Computed values

A (11-20) slab of ordered Rb0.5K2.5P (space group P3m1, #156) (thickness t = 11.3 Å) was studied in HISS, where its electron affinity equals 1.88 eV.
A (010) slab of MgSn2Sb2 (space group Cmc2_1, #36) (thickness t = 8.6 Å) was studied in r2SCAN+SOC, where its electron affinity equals 4.28 eV.
A (100) slab of Cu2AlBS4 (space group I-4, #82) (thickness t = 12.7 Å) was studied in LDA (remark: doubtful: the cells may differ in a second way, such as a distortion that only some of them made, so their differences needn't come from the stated change), where its electron affinity equals 5.02 eV.
The (11-20) surface of wurtzite AlAs (space group P63mc) (14.0 Å film) was studied in rSCAN, where its electron affinity equals 3.87 eV. As measured, AlAs (F-43m) has an electron affinity of 3.5 eV (300 K).
The (100) surface of AgPbSeF (space group P4/nmm) (4.1 Å film) was studied in PBEsol, where its electron affinity equals 3.31 eV.
The (110) surface of Pb3S2I2 (space group C2/m) (12.3 Å film) was studied in PBEsol, where its electron affinity equals 3.71 eV.
Within PBEsol, a (100) slab of Li2BaAs2 (space group I4/mmm, #139) (thickness t = 9.0 Å) is found to have an electron affinity of 2.63 eV.
A (010) slab of Fe2Nb2O7 (space group C2/m, #12) (thickness t = 4.0 Å) was studied in HSE06 (remark: doubtful: this k-mesh is coarse for a metal), where its electron affinity equals 3.48 eV.
A (010) slab of orthorhombic AgGaS2 (thickness t = 4.0 Å) was studied in HSE06, where its electron affinity equals 3.34 eV.
Within r2SCAN, the (010) surface of BeHgS2 (space group Pmn21) (15.3 Å film) is found to have an electron affinity of 4.14 eV.
Within MS-PBEl, a (0001) slab of SnTe2 (space group P-3m1, #164) (thickness t = 5.7 Å) is found to have an electron affinity of 5.38 eV.
Within HSE06@PBE, a sheet of Janus SnSSe (space group P3m1) (2 layers) (remark: doubtful) is found to have an electron affinity of 5.36 eV.
Within r2SCAN+D3(BJ), a sheet of Bi2PoSe2 (space group R3m) (1 layer) (remark: doubtful) is found to have an electron affinity of 5.06 eV.
Within HISS, a nanosheet of ordered Zr0.5Ti0.5I2 (remark: doubtful) is found to have an electron affinity of 4.04 eV.
Within r2SCAN, a (10-11) slab of Li2TeF6 (space group P-31m, #162) (thickness t = 9.6 Å) is found to have an electron affinity of 2.88 eV.
Within LDA, the (100) surface of In3Ga2Sb5 (space group I-4m2) (9.0 Å film) is found to have an electron affinity of 4.22 eV.
Within PBEsol, a (10-10) slab of Pb2Sn2SeTe3 (space group R-3m, #166) (thickness t = 5.1 Å) is found to have an electron affinity of 4.15 eV.
A nanosheet of HgPH3 (space group P2_1/m, #11) (thickness of 3 layers) was studied in HSE06, where its electron affinity equals 2.60 eV.
A (100) film of Cs2MoOF5 (about 10 Å thick ({110} on the underlying cubic axes), with Br for the outermost F) was studied in HSE06, where its electron affinity equals 3.75 eV.
Within HSE06, a (010) slab of Na3HoCl6 (space group P2_1/c, #14) (thickness t = 3.6 Å) is found to have an electron affinity of 3.67 eV.
Within PBEsol, a (100) slab of Pb2CdSSe2 (space group I4mm, #107) (thickness t = 8.4 Å) is found to have an electron affinity of 3.88 eV.
Within r2SCAN, a nanosheet of SnCl2 (space group C2/m, #12) (thickness of 2 layers) is found to have an electron affinity of 3.65 eV.
The (110) surface of LiAlSe2 (space group I-42d) (6.2 Å film) was studied in LAK, where its electron affinity equals 3.20 eV.
The (100) surface of RbSnCl3 (space group P21/m) (16.5 Å film) was studied in r2SCAN+D3(BJ)-ATM, where its electron affinity equals 2.56 eV.